otherwise H-covered 4H-SiC(11-20), reaction CH3Cl(g) → CH3* + Cl* (dissociative adsorption; CH3 goes to the C atom and Cl to the Si atom) at two bonded surface atoms (bare Si and bare C), 1.07 nm² cell; HSE06-D3(BJ)//r2SCAN+rVV10 with a ωB97M-V cluster correction (remark: not checked against measurements); E(pre-reaction complex) − E(surface) − E(gas-phase reactant) -0.75 eV; reaction energy ΔEr with respect to the isolated reactants -3.76 eV
pristine Ta(110) surface, etch step CF4(g) → CF (on 3 Ta) + 3 F (each on 3 Ta) (CF4 breaking its C-F bond), surface area of 1.23 nm² per cell; rev-vdW-DF2//r2SCAN+rVV10 (remark: not checked against measurements); E_ads of the reactant prior to reaction (more negative = stronger binding) -0.11 eV; reaction energy referenced to the separated reactants -6.80 eV
bare amorphous Al2O3, ligand transfer O* + CF4 → O-CF3* + F*, which hands F to a top Al atom (originally bonded to 3 O), 1.11 nm² cell; RPBE//r2SCAN+rVV10 (remark: not checked against measurements; one patch of a glass that a learned potential made); E_ads of the reactant prior to reaction (more negative = stronger binding) 0.10 eV; reaction energy referenced to the separated reactants -1.69 eV
hydroxylated bixbyite In2O3(111), with 3.4 bridging OH per nm², reaction OH* + H2O2 → OOH* + H2O (surface group's replacement), 1.78 nm² cell; r2SCAN+rVV10 (remark: not checked against measurements); adsorption energy before reaction, E(adsorbed) − E(separated) -1.52 eV; reaction energy ΔE, separated reactants → separated products -0.41 eV; pre-desorption reaction energy, from separated reactants to adsorbed products -1.14 eV; desorption energy E_des (gaseous product) 0.73 eV
α-cristobalite SiO2(101) terminated by 4.9 non-geminal single silanol groups per nm², reaction O-H* + Ni(iPr-amd)2 → O-Ni(iPr-amd)* + HiPr-amd (first ligand exchange; iPr-amd = N,N'-diisopropylacetamidinato), A = 1.63 nm² per surface cell; RPBE//r2SCAN+rVV10 (remark: not checked against measurements); adsorption energy before reaction, E(adsorbed) − E(separated) 0.22 eV; reaction energy ΔE, separated reactants → separated products 0.02 eV; E(separated products, best site found) − E(separated reactants) 0.11 eV
α-AlF3(01-12) at its fivefold site, ligand transfer F* + Zn(C2H5)2 → C2H5* + ZnF(C2H5), which hands C2H5 to a top Al atom (originally bonded to 5 F), 1.92 nm² cell; r2SCAN+rVV10 (remark: not checked against measurements); E_ads of the reactant prior to reaction (more negative = stronger binding) -1.43 eV; energy of the adsorbed product state with respect to the separated reactants -0.80 eV; net reaction energy including product desorption, relative to the separated reactants, for the lowest-energy surface form found 1.30 eV
hydroxylated monoclinic ZrO2(-111) surface bearing 4.5 bridging OH per nm², reaction O-H* + Zr(MeCp)2Me(OMe) → O-Zr(MeCp)2Me* + MeOH (first ligand exchange), in-plane supercell area of 1.33 nm²; rev-vdW-DF2//r2SCAN+rVV10 (remark: not checked against measurements; includes a rearrangement of the surface); E(pre-reaction complex) − E(surface) − E(gas-phase reactant) -1.44 eV
clean rutile TiO2(110) surface, etch step *TiF + HF(g) → *TiF-F + H (on 1 O) (HF splitting its H-F bond; once the site has reacted with 1 HF), surface area of 1.15 nm² per cell; ωB97M-V//r2SCAN+rVV10 (remark: not checked against measurements; sensitive to the slab's thickness); E_ads of the reactant prior to reaction (more negative = stronger binding) -0.84 eV; reaction energy referenced to the separated reactants -0.23 eV
Ge(111):F with one F per top Ge, etch step (*Ge)GeF3 + HCl(g) → *GeH + GeClF3(g) (HCl breaking the last Ge-Ge back bond; once the site has reacted with 2 F2), surface area of 1.25 nm² per cell; RPBE//r2SCAN+rVV10 (remark: not checked against measurements; an adsorbed atom starts beneath the surface); E_ads of the reactant prior to reaction (more negative = stronger binding) 0.31 eV; best-site net reaction energy including product desorption, relative to the separated reactants -0.93 eV
Si0.5Ge0.5(100)-(2×1), with one H on each dimer atom, etch step (*Ge)2(*SiH)Ge• + CHF3(g) → (*Ge)2(*SiH)GeF + CHF2(g) (the dangling bond taking F from CHF3), 1.22 nm² cell; r2SCAN+rVV10 (remark: not checked against measurements; one random arrangement of the alloy); E_ads = E(surface + reactant) − E(surface) − E(reactant) -0.21 eV; overall reaction energy (isolated reactants to isolated products) 0.58 eV; energy change on forming the adsorbed products from the separated reactants 0.36 eV; desorption energy E_des of the volatile product 0.22 eV
bare β-Ga2O3(010), ligand transfer O* + BF3 → O-BF2* + F*, which hands F to a top Ga atom (originally bonded to 3 O), 1.37 nm² cell; r2SCAN+rVV10 (remark: not checked against measurements; the surface is metastable, as it has a lower form); E_ads of the reactant prior to reaction (more negative = stronger binding) -2.54 eV; reaction energy referenced to the separated reactants -2.81 eV
bare InAs(110), reaction GeH4(g) → GeH3* + H* (dissociative adsorption; GeH3 goes to the In atom and H to the As atom) at two bonded surface atoms (bare In and bare As), A = 1.57 nm² per surface cell; rev-vdW-DF2//r2SCAN+rVV10 (remark: not checked against measurements); adsorption energy before reaction, E(adsorbed) − E(separated) -0.27 eV; energy of reaction, from isolated reactants to product -0.07 eV; E_rxn at the most stable site found (product vs. separated reactants) -0.39 eV
H-covered InN(000-1) surface, reaction SiH2(g) + H* → SiH3* (insertion in a surface bond) at a surface N atom, three-quarters of the surface atoms H-terminated, A = 1.30 nm² per cell; r2SCAN+rVV10 (remark: not checked against measurements; a structure isn't fully relaxed); adsorption energy before reaction, E(adsorbed) − E(separated) -3.71 eV; energy of reaction, from isolated reactants to product -3.32 eV
(0001)-oriented β-Si3N4 capped with F and NH at respective areal densities of 6.0 and 6.0 per nm², etch step (*N)2SiF2 + HCl(g) → (*N)SiClF2 + *NH (HCl breaking the Si-N back bond; once the site has reacted with 1 HF; the site also has a dative bond to *NH2), simulation cell of 1.50 nm²; RPBE//r2SCAN+rVV10 (remark: not checked against measurements); E_ads = E(surface + reactant) − E(surface) − E(reactant) -0.03 eV
clean GaAs(110), reaction NH3(g) → NH2* + H* (dissociative adsorption; NH2 goes to the Ga atom and H to the As atom) at two bonded surface atoms (bare Ga and bare As), 1.35 nm² cell; rev-vdW-DF2//r2SCAN+rVV10 (remark: not checked against measurements); adsorption energy before reaction, E(adsorbed) − E(separated) -1.14 eV; energy of reaction, from isolated reactants to product -0.03 eV
H/Si(110) at a coverage of one H on every top-layer Si atom, etch step (*Si)(*SiH)Si(OH)2 + HF(g) → (*Si)SiF(OH)2 + *SiH2 (HF breaking the Si-Si chain bond; once the site has reacted with 1 H2O), simulation cell of 1.25 nm²; HSE06-D3(BJ)//r2SCAN+rVV10 (remark: not checked against measurements); E_ads = E(surface + reactant) − E(surface) − E(reactant) -0.53 eV; ΔE_rxn from isolated reactants to product -0.46 eV; reaction energy E_rxn of product formation at the best site located, referenced to infinitely separated reactants -0.71 eV
sphalerite-type ZnS(110), clean surface, etch step *Zn + *SH + HBr(g) → *Zn-Br + H2S(g) (HBr turning SH into H2S; once the site has reacted with 1 HBr), surface area of 1.22 nm² per cell; ωB97M-V//r2SCAN+rVV10 (remark: not checked against measurements); E_ads of the reactant prior to reaction (more negative = stronger binding) -0.45 eV; overall reaction energy, separated reactants to separated products -0.30 eV; energy of the adsorbed product state with respect to the separated reactants -1.26 eV; desorption energy of the product molecule 0.96 eV
pristine Ag(111) surface, reaction Ti(NMe2)4 → Ti(NMe2)3* + NMe2* (dissociative adsorption), A = 1.15 nm² per surface cell; r2SCAN+rVV10 (remark: not checked against measurements); adsorption energy before reaction, E(adsorbed) − E(separated) -1.23 eV; energy of reaction, from isolated reactants to product -0.48 eV
otherwise bare AlN(10-10) surface, reaction AlCl3(g) + NH2* → NH(AlCl2)* + HCl(g) (exchange with a surface group; the two bonds swap partners) at a surface Al atom, H* on a neighboring N, 1.23 nm² periodic cell; RPBE//r2SCAN+rVV10 (remark: not checked against measurements); E(pre-reaction complex) − E(surface) − E(gas-phase reactant) -2.14 eV; overall reaction energy ΔE (isolated reactants → isolated products) -0.91 eV
clean TiN(100), reaction TaCl5 → TaCl4* + Cl* (dissociative adsorption), A = 1.16 nm² per surface cell; r2SCAN+rVV10 (remark: not checked against measurements); adsorption energy before reaction, E(adsorbed) − E(separated) -4.63 eV; energy of reaction, from isolated reactants to product -4.60 eV
In0.5Ga0.5P(001)-2×2:H, reaction Ga(C2H5)3(g) + H* → Ga(C2H5)2* + C2H6(g) (exchange with a surface group; the molecule's C atom bonds to the surface group's H atom, and the rest of the molecule stays on the surface) at a surface P atom, every dimer bearing a single H, lateral cell area of 1.28 nm²; HSE06-D3(BJ)//r2SCAN+rVV10 (remark: not checked against measurements; one random arrangement of the alloy); adsorption energy before reaction, E(adsorbed) − E(separated) -1.51 eV; reaction energy ΔE, separated reactants → separated products -1.43 eV; pre-desorption reaction energy, from separated reactants to adsorbed products -1.79 eV; desorption energy E_des (gaseous product) 0.36 eV
otherwise H-covered Ge(001) with a (2×1) reconstruction, reaction GeCl4(g) → GeCl3* + Cl* (dissociative adsorption; GeCl3 goes to the Sn atom and Cl to the Ge atom) at neighbouring atoms of two dimers in one row (bare Ge and bare Sn), A = 2.56 nm² per surface cell; RPBE//r2SCAN+rVV10 (remark: not checked against measurements); adsorption energy before reaction, E(adsorbed) − E(separated) 0.41 eV; energy of reaction, from isolated reactants to product -1.33 eV
amorphous HfO2 at zero adsorbate coverage, etch step NF3(g) → 2 F (each on 1 Hf) + NF (on 1 O), with the surface's Hf-O parted (NF3 breaking its N-F bond), surface area of 1.19 nm² per cell; rev-vdW-DF2//r2SCAN+rVV10 (remark: not checked against measurements; one patch of a glass that a learned potential made); E_ads of the reactant prior to reaction (more negative = stronger binding) -0.41 eV; reaction energy referenced to the separated reactants -4.69 eV
diamond(001)-2×1, otherwise covered with H, reaction B(CH3)3(g) → B(CH3)2* + CH3* (dissociative adsorption) at the two atoms of one dimer (bare C and bare C), A = 1.01 nm² per surface cell; ωB97M-V//r2SCAN+rVV10 with a CCSD(T) cluster correction (remark: not checked against measurements); adsorption energy before reaction, E(adsorbed) − E(separated) -0.46 eV; energy of reaction, from isolated reactants to product -2.47 eV